Relaxed structures from a DFT study of B on Si's site next to P on Si's site in SiC (P63mc); 4H polytype

They can include metastable forms, forms that only their symmetry keeps from distorting, and reference structures, such as a clean host or a free molecule. Many lattices were held, and may come from another functional. Learned potentials proposed many of the starting structures, and made any amorphous part.

A supercell with the defect (1 B, 48 C, 1 P and 46 Si atoms), relaxed in r2SCAN:
96
Lattice="9.2337 5.3311 0 -9.2337 5.3311 0 0 5.3311 10.0772" pbc="T T T"
Si 1.542 2.65 0.007
Si -6.154 5.33 -0.001
Si -3.066 5.336 0.004
Si -0.012 5.336 0.004
Si 3.076 5.33 -0.001
Si 4.614 7.981 0.006
C -1.539 2.656 1.815
C 1.539 2.667 1.893
C -6.153 5.33 1.893
C -3.077 5.329 1.888
C -0.001 5.329 1.888
C 3.075 5.33 1.893
C 6.161 5.329 1.879
C -4.616 7.995 1.888
C -1.539 7.993 1.889
C 1.538 7.995 1.888
C 4.616 7.998 1.893
C -0.005 10.66 1.879
Si 0.011 1.763 2.511
Si -4.613 4.445 2.534
Si 1.536 4.445 2.534
Si 4.618 4.441 2.519
Si -1.539 4.452 2.514
Si -6.152 7.107 2.526
Si -3.076 7.108 2.527
Si -0.001 7.109 2.527
Si 3.075 7.108 2.526
Si 6.146 7.094 2.512
Si -1.538 9.766 2.525
Si 1.539 9.773 2.519
C -1.538 4.433 4.403
C 1.528 4.449 4.429
C -6.157 7.11 4.419
C -3.077 7.104 4.414
C 0.001 7.104 4.414
C 3.081 7.11 4.419
C 6.164 7.105 4.405
C -4.617 9.774 4.414
C -1.538 9.757 4.423
C 1.541 9.774 4.414
C 4.629 9.78 4.429
C -0.006 12.437 4.405
Si 3.073 5.333 5.044
Si -7.7 8.002 5.042
Si -4.613 7.996 5.042
Si 1.536 7.996 5.041
Si 4.622 8.002 5.042
Si 7.695 7.997 5.041
Si -3.074 10.654 5.039
Si -0.003 10.654 5.039
Si 3.083 10.664 5.044
Si -3.057 5.342 5.079
Si -0.02 5.342 5.079
Si -1.539 7.971 5.069
C -4.617 7.999 6.932
C 1.538 7.999 6.932
C 4.631 8.007 6.931
C -3.074 10.643 6.932
C -0.005 10.643 6.933
C -6.172 10.668 6.931
C 3.093 10.668 6.931
C -1.54 13.325 6.925
C 1.523 13.338 6.93
C -0.102 5.392 6.97
C -1.539 7.883 6.956
C 6.257 10.723 6.97
B -1.541 6.24 7.528
Si -3.048 8.841 7.535
Si -0.033 8.841 7.535
Si 1.492 6.219 7.552
Si -6.159 8.888 7.551
Si 3.079 8.888 7.552
Si 6.18 8.93 7.551
Si -4.618 11.55 7.553
Si -1.54 11.551 7.552
Si 1.537 11.55 7.553
Si 4.661 11.55 7.552
Si -0.027 14.261 7.55
C -1.54 6.279 9.375
C 1.542 6.22 9.454
C -6.146 8.884 9.452
C -3.027 8.853 9.469
C -0.053 8.852 9.47
C 3.067 8.884 9.452
C 6.162 8.899 9.451
C -4.609 11.541 9.451
C 1.529 11.541 9.451
C -1.54 11.555 9.451
C 4.613 11.551 9.454
C -0.008 14.229 9.45
P -1.539 7.966 10.043
Si -0.01 5.349 10.053
Si 4.622 7.999 10.073
Si 6.166 10.68 10.053
Si -1.539 13.336 10.076
Si 1.534 13.33 10.073

A supercell with the defect (1 B, 48 C, 1 P and 46 Si atoms), relaxed in HSE06:
96
Lattice="9.2337 5.3311 0 -9.2337 5.3311 0 0 5.3311 10.0772" pbc="T T T"
Si 1.542 2.65 0.006
Si -6.154 5.33 -0.001
Si -3.066 5.336 0.003
Si -0.012 5.335 0.003
Si 3.076 5.33 -0.001
Si 4.615 7.982 0.006
C -1.539 2.655 1.811
C 1.539 2.667 1.894
C -6.153 5.33 1.893
C -3.077 5.329 1.888
C -0.001 5.329 1.888
C 3.075 5.33 1.893
C 6.161 5.329 1.878
C -4.616 7.995 1.888
C -1.539 7.993 1.889
C 1.538 7.995 1.888
C 4.617 7.998 1.894
C -0.006 10.66 1.878
Si 0.01 1.763 2.51
Si -4.612 4.446 2.534
Si 1.536 4.446 2.534
Si 4.618 4.442 2.518
Si -1.539 4.45 2.513
Si -6.152 7.107 2.526
Si -3.076 7.108 2.527
Si -0.001 7.108 2.527
Si 3.075 7.108 2.526
Si 6.146 7.094 2.511
Si -1.538 9.766 2.525
Si 1.539 9.773 2.518
C -1.538 4.432 4.403
C 1.527 4.449 4.43
C -6.157 7.11 4.419
C -3.077 7.104 4.414
C 0.001 7.104 4.414
C 3.081 7.11 4.419
C 6.164 7.105 4.405
C -4.617 9.774 4.414
C -1.538 9.756 4.424
C 1.541 9.774 4.414
C 4.63 9.78 4.43
C -0.007 12.436 4.404
Si 3.073 5.333 5.044
Si -7.7 8.002 5.042
Si -4.613 7.996 5.041
Si 1.536 7.996 5.041
Si 4.623 8.002 5.042
Si 7.695 7.997 5.041
Si -3.074 10.654 5.039
Si -0.003 10.654 5.039
Si 3.083 10.664 5.044
Si -3.056 5.342 5.08
Si -0.022 5.342 5.08
Si -1.539 7.97 5.07
C -4.617 8 6.933
C 1.538 8 6.933
C 4.632 8.008 6.931
C -3.074 10.642 6.933
C -0.005 10.642 6.933
C -6.173 10.668 6.931
C 3.093 10.668 6.931
C -1.54 13.324 6.925
C 1.522 13.339 6.931
C -0.107 5.395 6.972
C -1.539 7.878 6.959
C 6.261 10.726 6.972
B -1.541 6.24 7.531
Si -3.047 8.84 7.536
Si -0.033 8.84 7.536
Si 1.491 6.219 7.552
Si -6.159 8.888 7.551
Si 3.08 8.888 7.552
Si 6.18 8.931 7.551
Si -4.618 11.551 7.553
Si -1.54 11.551 7.552
Si 1.537 11.551 7.553
Si 4.662 11.551 7.552
Si -0.027 14.262 7.55
C -1.54 6.28 9.369
C 1.541 6.22 9.454
C -6.145 8.885 9.452
C -3.025 8.852 9.47
C -0.054 8.851 9.47
C 3.066 8.884 9.452
C 6.162 8.899 9.451
C -4.609 11.541 9.451
C 1.529 11.541 9.451
C -1.54 11.555 9.451
C 4.613 11.551 9.454
C -0.008 14.229 9.45
P -1.539 7.966 10.041
Si -0.011 5.349 10.051
Si 4.622 7.999 10.072
Si 6.167 10.681 10.051
Si -1.539 13.336 10.075
Si 1.534 13.33 10.072

A supercell with the defect (1 B, 48 C, 1 P and 46 Si atoms), relaxed in PBEsol:
96
Lattice="9.2337 5.3311 0 -9.2337 5.3311 0 0 5.3311 10.0772" pbc="T T T"
Si 1.541 2.651 0.006
Si -6.154 5.331 -0.001
Si -3.066 5.334 0.003
Si -0.011 5.334 0.003
Si 3.077 5.331 -0.001
Si 4.616 7.982 0.006
C -1.539 2.654 1.809
C 1.539 2.667 1.894
C -6.153 5.33 1.893
C -3.078 5.329 1.888
C -0.001 5.329 1.888
C 3.075 5.33 1.893
C 6.162 5.328 1.877
C -4.616 7.995 1.888
C -1.539 7.992 1.889
C 1.537 7.995 1.888
C 4.617 7.999 1.894
C -0.007 10.659 1.876
Si 0.009 1.763 2.51
Si -4.612 4.446 2.536
Si -1.539 4.449 2.512
Si 1.535 4.446 2.535
Si 4.619 4.442 2.518
Si -6.152 7.108 2.526
Si -3.076 7.108 2.527
Si -0.001 7.108 2.527
Si 3.076 7.108 2.526
Si 6.147 7.094 2.51
Si -1.538 9.765 2.525
Si 1.538 9.773 2.518
C -1.538 4.432 4.402
C 1.526 4.45 4.432
C -6.157 7.111 4.419
C -3.077 7.104 4.415
C 0.001 7.104 4.415
C 3.081 7.111 4.419
C 6.164 7.105 4.404
C -4.617 9.774 4.413
C -1.538 9.755 4.425
C 1.541 9.774 4.413
C 4.632 9.781 4.432
C -0.007 12.436 4.404
Si 3.073 5.333 5.044
Si -7.7 8.002 5.042
Si -4.613 7.996 5.042
Si 1.536 7.997 5.042
Si 4.623 8.002 5.042
Si 7.695 7.997 5.041
Si -3.074 10.654 5.039
Si -0.003 10.654 5.039
Si 3.083 10.664 5.044
Si -3.055 5.342 5.083
Si -0.022 5.342 5.084
Si -1.539 7.97 5.073
C -4.618 8 6.933
C 1.539 8 6.933
C 4.633 8.009 6.931
C -3.075 10.642 6.933
C -0.005 10.641 6.933
C -6.174 10.669 6.931
C 3.094 10.669 6.931
C -1.54 13.324 6.925
C 1.521 13.339 6.931
C -0.115 5.399 6.977
C -1.539 7.87 6.962
C 6.269 10.73 6.977
B -1.541 6.24 7.537
Si -3.046 8.84 7.536
Si -0.034 8.839 7.536
Si -0.028 14.264 7.55
Si 1.489 6.219 7.551
Si -6.16 8.889 7.551
Si 3.08 8.889 7.551
Si 6.181 8.932 7.55
Si -4.618 11.551 7.552
Si -1.54 11.551 7.552
Si 1.537 11.551 7.552
Si 4.664 11.55 7.551
C -1.539 6.281 9.357
C -0.007 14.229 9.45
C 1.542 6.22 9.453
C -6.146 8.885 9.451
C -3.025 8.852 9.469
C -0.054 8.851 9.47
C 3.067 8.884 9.451
C 6.162 8.898 9.45
C -4.609 11.541 9.451
C 1.529 11.541 9.451
C -1.54 11.554 9.45
C 4.613 11.551 9.454
Si -0.012 5.35 10.05
P -1.538 7.964 10.039
Si 4.622 7.999 10.072
Si 6.169 10.682 10.05
Si -1.539 13.335 10.075
Si 1.534 13.33 10.072

A supercell with the defect (1 B, 48 C, 1 P and 46 Si atoms), relaxed in RPBE:
96
Lattice="9.2337 5.3311 0 -9.2337 5.3311 0 0 5.3311 10.0772" pbc="T T T"
Si 1.542 2.651 0.006
Si -6.154 5.33 -0.001
Si -3.067 5.335 0.003
Si -0.011 5.335 0.003
Si 3.076 5.33 -0.001
Si 4.615 7.982 0.005
C -1.539 2.654 1.813
C 1.539 2.667 1.894
C -6.153 5.33 1.893
C -3.078 5.329 1.888
C -0.001 5.329 1.888
C 3.075 5.33 1.893
C 6.162 5.328 1.877
C -4.616 7.995 1.888
C -1.539 7.992 1.889
C 1.537 7.995 1.888
C 4.616 7.999 1.894
C -0.007 10.66 1.877
Si 0.01 1.763 2.511
Si -4.612 4.446 2.535
Si -1.539 4.45 2.513
Si 1.535 4.446 2.535
Si 4.619 4.442 2.518
Si -6.152 7.108 2.526
Si -3.076 7.108 2.527
Si -0.001 7.108 2.527
Si 3.076 7.108 2.526
Si 6.147 7.094 2.511
Si -1.538 9.765 2.525
Si 1.538 9.773 2.518
C -1.538 4.432 4.403
C 1.526 4.45 4.431
C -6.157 7.111 4.419
C -3.077 7.104 4.414
C 0.001 7.104 4.415
C 3.081 7.111 4.419
C 6.164 7.105 4.405
C -4.617 9.774 4.413
C -1.538 9.756 4.424
C 1.541 9.774 4.413
C 4.631 9.781 4.431
C -0.007 12.436 4.404
Si 3.073 5.333 5.044
Si -7.7 8.002 5.042
Si -4.613 7.996 5.041
Si 1.536 7.996 5.041
Si 4.623 8.002 5.042
Si 7.695 7.997 5.041
Si -3.074 10.654 5.039
Si -0.003 10.654 5.039
Si 3.083 10.664 5.044
Si -3.056 5.342 5.083
Si -0.022 5.342 5.083
Si -1.539 7.97 5.072
C -4.618 8 6.933
C 1.539 8 6.933
C 4.633 8.008 6.931
C -3.075 10.642 6.933
C -0.005 10.642 6.933
C -6.174 10.669 6.931
C 3.094 10.669 6.931
C -1.54 13.324 6.925
C 1.522 13.339 6.931
C -0.113 5.398 6.976
C -1.539 7.872 6.962
C 6.267 10.729 6.976
B -1.541 6.239 7.536
Si -3.047 8.84 7.535
Si -0.033 8.84 7.535
Si -0.027 14.263 7.55
Si 1.49 6.219 7.551
Si -6.16 8.889 7.551
Si 3.08 8.889 7.551
Si 6.18 8.932 7.551
Si 4.663 11.55 7.551
Si -4.618 11.551 7.552
Si -1.54 11.55 7.552
Si 1.537 11.551 7.552
C -1.539 6.277 9.358
C -0.007 14.228 9.45
C 1.542 6.22 9.453
C -6.146 8.885 9.451
C -3.028 8.854 9.467
C -0.051 8.853 9.468
C 3.067 8.885 9.451
C 6.162 8.898 9.45
C -4.609 11.542 9.451
C 1.529 11.541 9.451
C -1.54 11.555 9.45
C 4.613 11.551 9.453
P -1.538 7.965 10.04
Si -0.011 5.349 10.05
Si 4.622 7.999 10.072
Si 6.168 10.681 10.05
Si -1.539 13.335 10.075
Si 1.534 13.33 10.072
